Simulation summary

Ba2Ga2Al2Se7S (space group Cm); r2SCAN+D3(BJ) (remark: doubtful: it includes the strain energy of another functional's geometry); ΔE_mix vs. P4/nbm BaGaAlS4 and P4/nbm BaGaAlSe4 2.176 meV/atom